{"compound": "pristine MgO(100)", "system": "surface Mg atom (bonded to H and 5 O; 0.1 Å above the adsorbate-free surface's top heavy atom; one of 3 alike) beside reacted trisilylamine (rearranged), adsorbate coverage of 0.71 per nm²", "method": "HSE06 ΔSCF on r²SCAN+rVV10 geometries", "remark": "its lab check passed, but had no case like this; its calibration, in a metal, may not carry over; other products may be lower", "BE(Mg 2p3/2) relative to E_vac of the surface prior to adsorption (single-line experimental calibration) [eV]": 53.60}